Simulation summary

InAl$_{2}$P$_{2}$As (P3m1) / PBEsol / shear modulus (Hill average) 38.59 GPa / Young's modulus (Hill average) 98.84 GPa / elastic constant C11 133.8 GPa / elastic constant C12 49.51 GPa
θ-Al2O3 (C2/m), (100) surface, 17.3 Å film / PBEsol+D3(BJ) / calculated band gap 4.22 eV [experimental value: bulk Al2O3 (θ, C2/m): band gap 7.4 eV]